Simulation summary

formula; case; functional; ¹³C hyperfine tensor eigenvalue with the smallest absolute value [MHz]; intermediate-magnitude principal value of the ¹³C hyperfine tensor [MHz]; A(¹³C) principal value (largest in magnitude) [MHz]; core spin-polarisation contribution to the ¹³C Fermi contact term [MHz]
4H-SiC; Zn substitutional on Si (Zn_Si), 4H polytype, charge -1, spin 1/2, on the hexagonal site of Si, about Cs symmetry, nucleus: C with 4 Si at 1.88 to 1.90 Å, 6.32 Å from the atom with the most spin, mean of 2 alike; hybrid DFT (HSE06); 1.18; 1.21; 9.13; -2.92